r²SCAN run on Cd4BaGeSi2 in P4/mmm, #123 finished: c33 = 87.26 GPa, c44 = 36.31 GPa, isotropic Poisson ratio (VRH) = 0.290, polycrystalline longitudinal elastic wave velocity v_l = 3.867 km/s, transverse wave speed c_T in a polycrystalline solid = 2.103 km/s, θ_D from the mean sound velocity = 243.5 K
r²SCAN run on chromium vanadium zinc nitride CrV2ZnN in P4/mmm, #123, in the CrFe2ZnN lattice (remark: doubtful) finished: c33 = 317.9 GPa, c44 = 77.87 GPa, largest local spin magnetic moment μ_spin = 1.745 μ_B, isotropic Poisson ratio (VRH) = 0.314, polycrystalline longitudinal elastic wave velocity v_l = 6.924 km/s, transverse wave speed c_T in a polycrystalline solid = 3.609 km/s